Computed values

Q: What does r2SCAN with HSE06 band edges give for the PdSn/β-Ga2O3(100) contact (remark: this method failed its lab check)?
A: The electron barrier is 0.52 eV and the hole barrier is 3.66 eV.

Q: What does r2SCAN with HSE06 band edges give for Ga on InAlP2(001) (remark: this method failed a lab check: a barrier's change between two contacts on one III–V crystal; this method failed a lab check: a barrier's change between two nitrides or other such compounds on Si or Ge)?
A: The electron barrier is 1.09 eV and the hole barrier is 1.14 eV.

Q: What does r2SCAN with HSE06 band edges give for TaPt2 on SiGe(001) (remark: this method failed its lab check)?
A: The electron barrier is 0.79 eV and the hole barrier is 0.24 eV.

Q: What does r2SCAN with HSE06 band edges give for the NbB2/β-Ga2O3(001) contact (remark: this method failed its lab check)?
A: The electron barrier is 0.33 eV and the hole barrier is 3.85 eV.

Q: What does r2SCAN+rVV10 with HSE06 band edges give for ScPt3(110) on top of CuGaSe2(110) (remark: this method failed a lab check: a barrier's change between two metals on one substrate)?
A: The electron barrier is 0.61 eV and the hole barrier is 0.75 eV.

Q: What does r2SCAN with HSE06 band edges give for the Ti5Si3/Si(110) contact, with segregated Pt (remark: this method failed its lab check)?
A: The electron barrier is 0.71 eV and the hole barrier is 0.41 eV.

Task: estimate the r2SCAN+rVV10 with HSE06 band edges result for Nb2O5(110) with a CuPd(110) overlayer.
Answer: electron barrier 1.45 eV

Q: What does r2SCAN+rVV10 with HSE06 band edges give for P-3m1 Ta2C(01-11) on Ia-3 La2O3(110) (remark: this method failed a lab check: a barrier's change between two metals on one substrate)?
A: The electron barrier is 1.07 eV and the hole barrier is 3.84 eV.

Task: estimate the r2SCAN with HSE06 band edges result for the Hf3Si2/Si(100) contact, with segregated Zn (remark: this method failed its lab check).
Answer: electron barrier 0.41 eV and hole barrier 0.71 eV

Q: What does r2SCAN+rVV10 with HSE06 band edges give for CuAl(001) on top of CoAsS(010) (remark: this method failed a lab check: a barrier's change between two metals on one substrate)?
A: The electron barrier is 0.99 eV and the hole barrier is 0.79 eV.

Q: What does r2SCAN+rVV10 with HSE06 band edges give for Cr5B3(001) on top of tetragonal ZrO2(100) (remark: this method failed a lab check: a barrier's change between two metals on one substrate)?
A: The electron barrier is 1.47 eV and the hole barrier is 4.22 eV.

Q: What does r2SCAN with HSE06 band edges give for TaMoN on diamond(001) (remark: this method failed its lab check)?
A: The electron barrier is 4.42 eV and the hole barrier is 0.88 eV.

Task: estimate the r2SCAN with HSE06 band edges result for the Pd2Ge/Ge(110) contact.
Answer: electron barrier 0.58 eV and hole barrier 0.07 eV

Q: What does r2SCAN with HSE06 band edges give for Ni2Si on Si(110), with segregated Ga (remark: this method failed its lab check)?
A: The electron barrier is 0.45 eV and the hole barrier is 0.67 eV.

Task: estimate the r2SCAN with HSE06 band edges result for the RhGa/GaN(000-1) contact (remark: this method failed its lab check).
Answer: electron barrier 2.02 eV and hole barrier 1.14 eV

Task: estimate the r2SCAN with HSE06 band edges result for Os on Si(110).
Answer: electron barrier 0.27 eV and hole barrier 0.85 eV
In the lab, Os on Si shows a Schottky barrier for electrons of 0.7 eV (300 K, n-type; average where reported values spread).

Q: What does r2SCAN with HSE06 band edges give for the AuGa2/AlGaN2(0001) contact (remark: this method failed its lab check)?
A: The electron barrier is 1.66 eV and the hole barrier is 2.53 eV.

Q: What does r2SCAN+rVV10 with HSE06 band edges give for PbWO4(101) with a Cu3Au(111) overlayer?
A: The electron barrier is 2.06 eV.

Q: What does r2SCAN with HSE06 band edges give for the Ni2In/Ge(111) contact (remark: this method failed its lab check)?
A: The electron barrier is 0.55 eV and the hole barrier is 0.10 eV.

Task: estimate the r2SCAN with HSE06 band edges result for the Ta5Si3/Si(111) contact, with segregated Ba (remark: this method failed its lab check).
Answer: electron barrier 0.22 eV and hole barrier 0.90 eV

Q: What does r2SCAN+rVV10 with HSE06 band edges give for WN(10-10) on top of CsN3(110) (remark: this method failed a lab check: a barrier's change between two metals on one substrate)?
A: The electron barrier is 4.85 eV and the hole barrier is 0.55 eV.

Task: estimate the r2SCAN with HSE06 band edges result for the VSi2/ZnS(110) contact (remark: this method failed a lab check: a barrier's change between two contacts on one III–V crystal; this method failed a lab check: a barrier's change between two nitrides or other such compounds on Si or Ge).
Answer: electron barrier 1.80 eV and hole barrier 1.56 eV

Task: estimate the r2SCAN result for N in place of Ge at the interface of Al(001) on Ge(001) (1.55×10¹⁴ per cm²) (remark: another sort of site lies lower; an idealized interface; this method failed its lab check).
Answer: electron barrier 0.19 eV and hole barrier 0.16 eV

Q: What does r2SCAN with HSE06 band edges give for the Rh2Si/InGaP2(001) contact (remark: this method failed a lab check: a barrier's change between two contacts on one III–V crystal; this method failed a lab check: a barrier's change between two nitrides or other such compounds on Si or Ge)?
A: The electron barrier is 1.03 eV and the hole barrier is 0.70 eV.